Computed values

* Cu2ClBr (space group Pmc21): PBEsol electron effective mass m* 0.17 m0